With HSE, we obtain for ThTi2O6 in C2/m a calculated least direct gap of 4.95 eV.